DFT results

Crystal & Symmetry & System & Theory & Total spin moment per cell [Bohr magnetons] & Maximum local spin moment [Bohr magnetons] \\
\hline
PbTiO3 & Cmm2 & P substituting for O (2-fold site), under -2.4% of biaxial strain in the (110) plane, 1 in 24 & PBE & 1 & 0.291 \\